First-principles data

the gas-phase ligand exchange WHBr4 + AlH3 → WH2Br3 + AlH2Br; PW6B95-D3(BJ)//ωB97X-D3(BJ) (remark: not checked against measurements; strong spin-orbit coupling is left out); reaction enthalpy at 298 K -71.5 kJ/mol
the gas-phase abstraction Ti(N(CH3)2)2Cl2 + CH3 → Ti(N(CH3)2)2Cl + CH3Cl; PW6B95-D3(BJ)//ωB97X-D3(BJ) (remark: the same calculation in ωB97M-V missed its lab check on transition metals' reaction enthalpies); reaction enthalpy at 298 K 75.5 kJ/mol
gas-phase ligand-exchange reaction RuOF4 + SiH2I2 → RuOF3I + SiH2FI; CCSD(T)//ωB97X-D3(BJ) (remark: not checked against measurements); reaction enthalpy at 298 K -145.4 kJ/mol
gas-phase ligand exchange Ru(C2H5)Cp(CO)2 + Al(CH3)3 → Ru(C2H5)(CH3)(CO)2 + Al(CH3)2Cp; ωB97M-V//ωB97X-D3(BJ) (ωB97X-V for some structures) (remark: not checked against measurements); reaction enthalpy at 298 K 175.5 kJ/mol; Gibbs energy of reaction at 100 °C and 1 bar 169.8 kJ/mol; Gibbs energy of reaction at 200 °C and 1 bar 167.9 kJ/mol; Gibbs energy of reaction at 300 °C and 1 bar 166.0 kJ/mol; Gibbs energy of reaction at 400 °C and 1 bar 163.9 kJ/mol
gas-phase reaction AlHF2 + H2 → AlH2F + HF; r2SCAN-D4//ωB97X-D3(BJ); reaction enthalpy at 298 K 182.4 kJ/mol
gas-phase reaction Mo(CO)5 + Si(NH2)4 → MoH(NHSi(NH2)3)(CO)5, second reactant: a molecular model of an amino group; surface modeled: silicon nitride; r2SCAN-D4//ωB97X-D3(BJ) (remark: not checked against measurements; the pair has a much lower bound form, so the molecule may stay on the site instead; the path may end in a higher isomer of the product); reaction enthalpy at 298 K 37.6 kJ/mol
gas-phase reaction PtF5I + HI → PtF4I2 + HF; ωB97M-V//ωB97X-D3(BJ) (remark: this method missed its lab check on transition metals' reaction enthalpies; strong spin-orbit coupling is left out); reaction enthalpy at 298 K -162.9 kJ/mol; Gibbs energy of reaction at 100 °C and 1 bar -162.9 kJ/mol; Gibbs energy of reaction at 200 °C and 1 bar -162.3 kJ/mol; Gibbs energy of reaction at 300 °C and 1 bar -161.6 kJ/mol; Gibbs energy of reaction at 400 °C and 1 bar -160.8 kJ/mol
gas-phase ligand-exchange reaction YCl3 + SiH2Cl2 → YHCl2 + SiHCl3; ωB97M-V//ωB97X-D3(BJ) (remark: not checked against measurements); reaction enthalpy at 298 K 133.3 kJ/mol; Gibbs energy of reaction at 100 °C and 1 bar 129.8 kJ/mol; Gibbs energy of reaction at 200 °C and 1 bar 128.3 kJ/mol; Gibbs energy of reaction at 300 °C and 1 bar 126.6 kJ/mol; Gibbs energy of reaction at 400 °C and 1 bar 124.7 kJ/mol
gas-phase ligand exchange ScCl3 + Si(CH3)3(N(CH3)2) → Sc(N(CH3)2)Cl2 + SiCl(CH3)3; PW6B95-D3(BJ)//ωB97X-D3(BJ) (remark: not checked against measurements); reaction enthalpy at 298 K 20.5 kJ/mol
gas-phase protolysis Ru(CH2CHCH2)2(cod) + HCOOH → Ru(CH2CHCH2)(HCOO)(cod) + CH3CHCH2, cod: 1,5-cyclooctadiene; PW6B95-D3(BJ)//ωB97X-D3(BJ) (remark: the same calculation in ωB97M-V missed its lab check on transition metals' reaction enthalpies); reaction enthalpy at 298 K -27.2 kJ/mol
the gas-phase protolysis RhClF2 + HF → RhF3 + HCl; ωB97M-V//ωB97X-D3(BJ) (remark: this method missed its lab check on transition metals' reaction enthalpies); reaction enthalpy at 298 K 80.7 kJ/mol; Gibbs energy of reaction at 100 °C and 1 bar 78.5 kJ/mol; Gibbs energy of reaction at 200 °C and 1 bar 78.1 kJ/mol; Gibbs energy of reaction at 300 °C and 1 bar 77.8 kJ/mol; Gibbs energy of reaction at 400 °C and 1 bar 77.5 kJ/mol
oxidative addition reaction NiCl2 + SiH2Cl2 → NiH(SiHCl2)Cl2 in the gas phase; PBE0-D3(BJ)//ωB97X-D3(BJ) (remark: the same calculation in ωB97M-V missed its lab check on transition metals' reaction enthalpies; spin-contaminated; a species has a lower, rearranged form; a species is a high-lying singlet, not what would really form); reaction enthalpy at 298 K 153.1 kJ/mol
gas-phase ligand-exchange reaction RuH2(O)F2 + SiH4 → RuH3(O)F + SiH3F; r2SCAN-D4//ωB97X-D3(BJ) (remark: not checked against measurements; a species has a lower, rearranged form); reaction enthalpy at 298 K -138.0 kJ/mol
the gas-phase oxidative addition Rh(MeCp) + HBr → RhH(MeCp)Br; PW6B95-D3(BJ)//ωB97X-D3(BJ) (remark: the same calculation in ωB97M-V missed its lab check on transition metals' reaction enthalpies); reaction enthalpy at 298 K -215.2 kJ/mol
silylation channel of the gas-phase GaF3 + SiHCl3 reaction leading to Ga(SiCl3)F2 + HF; PW6B95-D3(BJ)//ωB97X-D3(BJ) (remark: not checked against measurements); reaction enthalpy at 298 K 42.7 kJ/mol
gas-phase reaction RhCl3 + CH3SH → Rh(CH3S)Cl2 + HCl; PBE0-D3(BJ)//ωB97X-D3(BJ) (remark: the same calculation in ωB97M-V missed its lab check on transition metals' reaction enthalpies; a ground state's spin is unsure); reaction enthalpy at 298 K -92.5 kJ/mol
gas-phase reaction BCl3 + CH3SH → BCl2SCH3 + HCl; r2SCAN-D4//ωB97X-D3(BJ); reaction enthalpy at 298 K -7.0 kJ/mol
Ir(acac)(cod) + SiHCl3 → Ir(SiCl3)(cod) + Hacac (gas phase), Hacac: acetylacetone (enol), acac: acetylacetonate, cod: 1,5-cyclooctadiene; PBE0-D3(BJ)//ωB97X-D3(BJ) (remark: not checked against measurements; an atom bridges the metal and another atom in the product); reaction enthalpy at 298 K 79.2 kJ/mol
gas-phase oxidative addition TaHCp2 + HBr → TaH2Cp2Br; ωB97M-V//ωB97X-D3(BJ) (remark: this method missed its lab check on transition metals' reaction enthalpies; strong spin-orbit coupling is left out); reaction enthalpy at 298 K -203.0 kJ/mol; Gibbs energy of reaction at 100 °C and 1 bar -138.0 kJ/mol; Gibbs energy of reaction at 200 °C and 1 bar -120.2 kJ/mol; Gibbs energy of reaction at 300 °C and 1 bar -102.3 kJ/mol; Gibbs energy of reaction at 400 °C and 1 bar -84.4 kJ/mol
gas-phase ligand-exchange reaction ScBr3 + GeH4 → ScHBr2 + GeH3Br; PBE0-D3(BJ)//ωB97X-D3(BJ) (remark: not checked against measurements); reaction enthalpy at 298 K 149.0 kJ/mol
RhCl3 + SiH3N(CH3)2 → Rh(N(CH3)2)Cl2 + SiH3Cl (ligand exchange, gas phase); ωB97M-V//ωB97X-D3(BJ) (remark: not checked against measurements; a ground state's spin is unsure); reaction enthalpy at 298 K -85.2 kJ/mol; Gibbs energy of reaction at 100 °C and 1 bar -87.4 kJ/mol; Gibbs energy of reaction at 200 °C and 1 bar -87.6 kJ/mol; Gibbs energy of reaction at 300 °C and 1 bar -87.7 kJ/mol; Gibbs energy of reaction at 400 °C and 1 bar -87.8 kJ/mol
the gas-phase ligand exchange WH(CH3)5 + BH3 → WH2(CH3)4 + BH2CH3; CCSD(T)//ωB97X-D3(BJ) (remark: not checked against measurements); reaction enthalpy at 298 K -56.3 kJ/mol
the gas-phase abstraction RhH(CO)4 + CF3 → Rh(CO)4 + CHF3; PBE0-D3(BJ)//ωB97X-D3(BJ) (remark: the same calculation in ωB97M-V missed its lab check on transition metals' reaction enthalpies); reaction enthalpy at 298 K -154.3 kJ/mol
YCl3 + (CH3)2NNH2 → Y(CH3N(CH3)NH)Cl2 + HCl (protonolysis, gas phase); PBE0-D3(BJ)//ωB97X-D3(BJ) (remark: the same calculation in ωB97M-V missed its lab check on transition metals' reaction enthalpies); reaction enthalpy at 298 K 40.6 kJ/mol